dissociative ionization of gaseous AsH₂(OH) by electron impact to give AsH₂ + OH⁺ + 2 e⁻ was studied in ωB97M-V//ωB97X-D3(BJ) (remark: not checked against measurements), where its thermochemical reaction threshold ΔE(0 K) equals 16.22 eV.
the gas-phase dissociative ionization e⁻ + SiMe3(OH) → SiMe2(OH)⁺ + CH3 + 2 e⁻ was studied in ωB97M-V//ωB97X-D3(BJ) (remark: not checked against measurements), where its thermochemical reaction threshold ΔE(0 K) equals 10.07 eV.
Within ωB97M-V//ωB97X-D3(BJ), the gas-phase dissociative ionization e⁻ + CuCp(CO) → CuCp + CO⁺ + 2 e⁻ (remark: not checked against measurements) is found to have a thermochemical reaction threshold ΔE(0 K) of 15.98 eV.
Within B2GP-PLYP-D3(BJ)//ωB97X-D3(BJ), the gas-phase dissociative ionization e⁻ + GeMe3(NH2) → GeMe2(NH2) + CH3⁺ + 2 e⁻ (remark: not checked against measurements) is found to have a thermochemical reaction threshold ΔE(0 K) of 13.05 eV.
Within r2SCAN-D4//ωB97X-D3(BJ), dissociative ionization of gaseous NiHI into NiI + H⁺ + 2 e⁻ by electron impact (remark: not checked against measurements; an electronic state is unsure) is found to have a thermochemical reaction threshold ΔE(0 K) of 16.18 eV.
Within PBE0-D3(BJ)//ωB97X-D3(BJ), the gas-phase dissociative ionization e⁻ + SnCl2(PMe3) → SnCl(PMe3)⁺ + Cl + 2 e⁻ (remark: not checked against measurements) is found to have a thermochemical reaction threshold ΔE(0 K) of 9.89 eV.
the reaction AsH₂(NCO)(g) + e⁻ → AsH(NCO)⁺(g) + H⁻(g) + e⁻ was studied in B2GP-PLYP-D3(BJ)//ωB97X-D3(BJ) (remark: not checked against measurements), where its thermochemical reaction threshold ΔE(0 K) equals 10.86 eV.
Within ωB97M-V//ωB97X-D3(BJ), electron-attachment-induced NSi₂H₆ loss from gas-phase InCl₂(NSi₂H₆) giving InCl₂⁻ (remark: not checked against measurements) is found to have a thermochemical reaction threshold ΔE(0 K) of -0.08 eV.
the reaction ZnCl(OAc)(g) + e⁻ → ZnCl⁺(g) + OAc(g) + 2e⁻ was studied in PBE0-D3(BJ)//ωB97X-D3(BJ) (remark: not checked against measurements), where its thermochemical reaction threshold ΔE(0 K) equals 13.10 eV.
Within B2GP-PLYP-D3(BJ)//ωB97X-D3(BJ), the gas-phase ion-pair formation e⁻ + InCl(OH) → In(OH)⁺ + Cl⁻ + e⁻ (remark: not checked against measurements) is found to have a thermochemical reaction threshold ΔE(0 K) of 7.55 eV.
the gas-phase dissociative ionization e⁻ + Mg(OH)(OMe) → Mg(OH)⁺ + OCH3 + 2 e⁻ was studied in CCSD(T)//ωB97X-D3(BJ) (remark: not checked against measurements), where its thermochemical reaction threshold ΔE(0 K) equals 11.55 eV.
dissociative ionization of gaseous Al(SiH₃)₃ by electron impact to give Al(SiH₃)₂ + SiH₃⁺ + 2 e⁻ was studied in r2SCAN-D4//ωB97X-D3(BJ) (remark: not checked against measurements), where its thermochemical reaction threshold ΔE(0 K) equals 11.00 eV.
the gas-phase dissociative electron attachment e⁻ + CoCp(CO)(NH3) → Co(CO)(NH3) + Cp⁻ was studied in B2GP-PLYP-D3(BJ)//ωB97X-D3(BJ) (remark: not checked against measurements; the double hybrid and the other functionals disagree; a ground state's spin is unsure; spin-contaminated), where its thermochemical reaction threshold ΔE(0 K) equals 0.12 eV.
the reaction BiCl₃(g) + e⁻ → BiCl₂⁺(g) + Cl⁻(g) + e⁻ was studied in CCSD(T)//ωB97X-D3(BJ) (remark: not checked against measurements), where its thermochemical reaction threshold ΔE(0 K) equals 7.82 eV.
Within ωB97M-V//ωB97X-D3(BJ), the MoH₂F₃⁻ + F dissociation channel of electron attachment to an isolated MoH₂F₄ molecule (remark: not checked against measurements) is found to have a thermochemical reaction threshold ΔE(0 K) of 1.34 eV.
the gas-phase dissociative ionization e⁻ + Al(tBu) → Al + tBu⁺ + 2 e⁻ was studied in r2SCAN-D4//ωB97X-D3(BJ) (remark: not checked against measurements), where its thermochemical reaction threshold ΔE(0 K) equals 8.92 eV.
the gas-phase dissociative ionization e⁻ + RhOF2 → RhF2⁺ + O + 2 e⁻ was studied in B2GP-PLYP-D3(BJ)//ωB97X-D3(BJ) (remark: not checked against measurements), where its thermochemical reaction threshold ΔE(0 K) equals 14.23 eV.
the gas-phase dissociative electron attachment e⁻ + MgMe(OH) → MgMe⁻ + OH was studied in r2SCAN-D4//ωB97X-D3(BJ) (remark: not checked against measurements), where its thermochemical reaction threshold ΔE(0 K) equals 3.80 eV.
electron-impact dissociative attachment of SnHBr₃ gas forming SnBr₃ and H⁻ was studied in r2SCAN-D4//ωB97X-D3(BJ) (remark: not checked against measurements), where its thermochemical reaction threshold ΔE(0 K) equals 1.97 eV.
Within B2GP-PLYP-D3(BJ)//ωB97X-D3(BJ), the gas-phase dissociative electron attachment e⁻ + tBuOH → CH3C(CH2)(CH3)OH⁻ + H (parent molecule: tert-butanol) (remark: not checked against measurements) is found to have a thermochemical reaction threshold ΔE(0 K) of 3.70 eV.
the gas-phase dissociative ionization e⁻ + LaMe2 → LaMe⁺ + CH3 + 2 e⁻ was studied in B2GP-PLYP-D3(BJ)//ωB97X-D3(BJ) (remark: not checked against measurements), where its thermochemical reaction threshold ΔE(0 K) equals 7.95 eV.
the fragmentation of gaseous AlCl₂(OCH₂CF₃) into AlCl₂ and OCH₂CF₃⁻ upon electron capture was studied in B2GP-PLYP-D3(BJ)//ωB97X-D3(BJ) (remark: not checked against measurements), where its thermochemical reaction threshold ΔE(0 K) equals 2.55 eV.
Within PBE0-D3(BJ)//ωB97X-D3(BJ), the gas-phase dissociative ionization e⁻ + Ru(EtCp)Me(CO)2 → Ru(EtCp)(CO)2 + CH3⁺ + 2 e⁻ (remark: not checked against measurements) is found to have a thermochemical reaction threshold ΔE(0 K) of 12.26 eV.
Within r2SCAN-D4//ωB97X-D3(BJ), the gas-phase dissociative electron attachment e⁻ + BMe(PH3) → B(PH3)⁻ + CH3 (remark: not checked against measurements; a ground state's spin is unsure) is found to have a thermochemical reaction threshold ΔE(0 K) of 2.84 eV.